With optB88-vdW//rev-vdW-DF2, we obtain for AlH3Cl adsorbed on Al/Cu-terminated η2-CuAl(001) (axes b < c < a) (remark: the same calculation in rev-vdW-DF2 missed its lab check) a formation energy relative to Al(s), HCl(g) and H$_2$(g) of -2.99 eV. With HISS, we obtain for Si on Hf's site near the interface of Hf0.5Zr0.5O2/SiO2 on Si(001) (0.8 Å into the amorphous SiO2 from interface 2, the first interface of SiO2 with Hf0.5Zr0.5O2, at a site bonded to 5 O, Fermi level at the VBM of Si, against Si and hcp Hf) (remark: one site in one model; a hybrid's energy for a metal is a doubtful reference; not checked against measurements) a ΔH$_f$ (q = -1) of 5.32 eV and a ΔH$_f$ (q = -2) of 6.42 eV.